Within r²SCAN, K2BaIrO5 in Immm, #71 (at 2 GPa) is found to have a largest Ir–ligand distance in the first coordination shell of 1.944 Å and a ΔV/V of -2.430 %. Within r²SCAN, Ir2Co3PtAl2 in Pmmm, #47 (-1% biaxial strain in the (001) plane) is found to have a largest Ir–ligand distance in the first coordination shell of 2.736 Å and a strain perpendicular to the (001) plane of 1.141 %.